DFT results

When Li2ThSnS4 (P2/m) is calculated with r²SCAN, the calculated energy band gap is 1.25 eV.
When La2Rh2Ga3 (C2/m) is calculated with r²SCAN, the calculated energy band gap is 0.00 eV.
We ran r²SCAN+U on CeFeO3 orthoferrite and found that its calculated energy band gap is 0.67 eV.
We ran HSE on Na2CeVF8 (P2/m) and found that its calculated energy band gap is 2.85 eV.
When SrCo(SeO4)2 (R-3) is calculated with HSE, the calculated energy band gap is 4.20 eV.
When BaCaMgAsP (Cmc21) is calculated with HSE, the calculated energy band gap is 1.31 eV.
When HfTa(AsO4)3 (R3c) is calculated with HSE, the calculated energy band gap is 5.76 eV.
When zinc blende GaP (F-43m) is calculated with HSE, the calculated energy band gap is 2.26 eV. As measured, it has a band gap of 2.25 eV (zincblende, indirect).
We ran HSE on Hf2ZrFe2Pd2As4 (Pm) and found that its calculated energy band gap is 0.00 eV.
We ran HSE on CeSeBr (P2_1/c) and found that its calculated energy band gap is 3.24 eV.
We ran r²SCAN on BaTi4S8 (R-3m) and found that its calculated energy band gap is 0.00 eV.
When Eu2VSbO7 (Ima2) is calculated with HSE, the calculated energy band gap is 0.18 eV.
When Y4SnPTe2 (P2/m) is calculated with r²SCAN+rVV10, the calculated energy band gap is 0.00 eV.
We ran HSE on ordered Rb2AuBr0.5Cl0.5 (P2/m) and found that its calculated energy band gap is 3.26 eV.
We ran HSE on KSbCl6 (C2/c) and found that its calculated energy band gap is 3.28 eV.
When AgTeF6 (P-31c) is calculated with HSE, the calculated energy band gap is 0.00 eV.